Computed values

r2SCAN predicts that an ultrathin sheet of hafnium ditelluride (P-3m1, no. 164) (5-layer-thick film) has a D(E) averaged from about 0.2 eV below to about 0.2 eV above EF of 0.215 states/eV per atom.
rSCAN predicts that a (010) slab of W5Mo (Cmmm, no. 65) (4.5 Å thick film) has a D(E) averaged from about 0.2 eV below to about 0.2 eV above EF of 0.957 states/eV per atom.
PBE predicts that indium(III) antimonide (P4/nmm, no. 129) has a D(E) averaged from about 0.2 eV below to about 0.2 eV above EF of 0.257 states/eV per atom and a mean Fermi speed of 6.364 10⁵ m/s.
optB88-vdW predicts that a (100) slab of VIr3 (I4/mmm, no. 139) (5.7 Å thick film) has a D(E) averaged from about 0.2 eV below to about 0.2 eV above EF of 1.341 states/eV per atom.
LDA predicts that an ultrathin sheet of TaSTe (R3m, no. 160) (5-layer-thick film) has a D(E) averaged from about 0.2 eV below to about 0.2 eV above EF of 0.728 states/eV per atom.
r2SCAN gives a (100) slab of alpha-niobium subcarbide (Pnma, no. 62) (21.7 Å thick film) a D(E) averaged from about 0.2 eV below to about 0.2 eV above EF of 0.424 states/eV per atom.
WC predicts that a (110)-oriented film of niobium metal (around 12 angstroms thick, outermost niobium swapped out for iron) has a D(E) averaged from about 0.2 eV below to about 0.2 eV above EF of 1.452 states/eV per atom, a spin polarization around the Fermi energy of -30.26 % and a largest atomic spin magnetic moment of 2.468 Bohr magnetons.
r2SCAN predicts that a (010) slab of Co4HfZrSi4 (C2/m, no. 12) (5.5 Å thick film) has a D(E) averaged from about 0.2 eV below to about 0.2 eV above EF of 0.922 states/eV per atom.
PBE gives the (001) surface of TiVSi4 (P2/c) (4.1 Å film) a D(E) averaged from about 0.2 eV below to about 0.2 eV above EF of 0.729 states/eV per atom.
PBEsol predicts that ε-Ti2N (P42/mnm) has a D(E) averaged from about 0.2 eV below to about 0.2 eV above EF of 0.484 states/eV per atom.
PBE predicts that a (010) slab of ordered Zr0.5Ti0.5Si (P21/m, no. 11) (3.7 Å thick film) has a D(E) averaged from about 0.2 eV below to about 0.2 eV above EF of 0.743 states/eV per atom.
WC gives NaMoO2 (R-3m, no. 166) a D(E) averaged from about 0.2 eV below to about 0.2 eV above EF of 0.268 states/eV per atom and a mean Fermi speed of 6.488 10⁵ m/s.
PBE gives a (11-20) slab of Pd2AgSn2 (P3m1, no. 156) (6.7 Å thick film) (remark: doubtful) a D(E) averaged from about 0.2 eV below to about 0.2 eV above EF of 0.387 states/eV per atom.
LDA predicts that a (100) slab of Cu3Al (Pmmn, no. 59) (6.3 Å thick film) has a D(E) averaged from about 0.2 eV below to about 0.2 eV above EF of 0.415 states/eV per atom.
RPBE gives Fe4Co (C2/m) (remark: doubtful) a D(E) averaged from about 0.2 eV below to about 0.2 eV above EF of 1.632 states/eV per atom.
PBE gives a (100) slab of CaCo2As2 (I4/mmm, no. 139) (4.0 Å thick film) a D(E) averaged from about 0.2 eV below to about 0.2 eV above EF of 0.791 states/eV per atom and a largest atomic spin magnetic moment of 0.008 Bohr magnetons.
PBE predicts that a (110) slab of MoGeSi (I4mm, no. 107) (11.5 Å thick film) has a D(E) averaged from about 0.2 eV below to about 0.2 eV above EF of 0.532 states/eV per atom.
PBE predicts that a (11-20) slab of HfZrCN (R3m, no. 160) (6.5 Å thick film) (remark: doubtful) has a D(E) averaged from about 0.2 eV below to about 0.2 eV above EF of 0.468 states/eV per atom.
LDA gives TaMo (Cmmm, no. 65) a D(E) averaged from about 0.2 eV below to about 0.2 eV above EF of 0.645 states/eV per atom and a mean Fermi speed of 7.199 10⁵ m/s.
optB88-vdW predicts that IrNiSi2 (Pmn21, no. 31) has a D(E) averaged from about 0.2 eV below to about 0.2 eV above EF of 0.179 states/eV per atom.
LDA gives a (010) slab of oP10-chromium tetraboride (5.4 Å thick film) a D(E) averaged from about 0.2 eV below to about 0.2 eV above EF of 0.364 states/eV per atom.
LDA gives an ultrathin sheet of CdI2-type platinum diselenide (5-layer-thick film) a D(E) averaged from about 0.2 eV below to about 0.2 eV above EF of 0.217 states/eV per atom.
SCAN gives the (0001) surface of hcp Cd (P63/mmc) (15.9 Å film) (remark: doubtful: the k-mesh, or the interpolation on it, may be too coarse) a D(E) averaged from about 0.2 eV below to about 0.2 eV above EF of 0.195 states/eV per atom.
PBEsol predicts that the (111) surface of Sn (Fm-3m) (13.9 Å film) has a D(E) averaged from about 0.2 eV below to about 0.2 eV above EF of 0.516 states/eV per atom.
PBEsol gives a (110) slab of TiCoNiAl (P4mm, no. 99) (4.1 Å thick film) a D(E) averaged from about 0.2 eV below to about 0.2 eV above EF of 0.801 states/eV per atom.
WC predicts that Cu2TlSe2 (I4/mmm, no. 139) has a D(E) averaged from about 0.2 eV below to about 0.2 eV above EF of 0.444 states/eV per atom.
PBEsol+D3 predicts that a (10-10) slab of AuCuSb2 (P-3m1, no. 164) (3.7 Å thick film) (remark: doubtful) has a D(E) averaged from about 0.2 eV below to about 0.2 eV above EF of 0.200 states/eV per atom.
PBEsol gives a (110) slab of Zr2CN (P4/mmm, no. 123) (9.2 Å thick film) a D(E) averaged from about 0.2 eV below to about 0.2 eV above EF of 0.193 states/eV per atom.
WC gives CsAgF3 (I4/mcm, no. 140) a D(E) averaged from about 0.2 eV below to about 0.2 eV above EF of 0.225 states/eV per atom.
WC predicts that a (11-20) slab of ordered FeSe0.5Te0.5 (P-6m2, no. 187) (6.0 Å thick film) has a D(E) averaged from about 0.2 eV below to about 0.2 eV above EF of 0.966 states/eV per atom, a spin polarization around the Fermi energy of -5.67 % and a largest atomic spin magnetic moment of 2.641 Bohr magnetons.
r2SCAN gives the (10-10) surface of ScAgGe (P-62m) (9.8 Å film) a D(E) averaged from about 0.2 eV below to about 0.2 eV above EF of 0.472 states/eV per atom.
LDA predicts that an ultrathin sheet of PtTe (R-3m, no. 166) (3-layer-thick film) has a D(E) averaged from about 0.2 eV below to about 0.2 eV above EF of 0.492 states/eV per atom.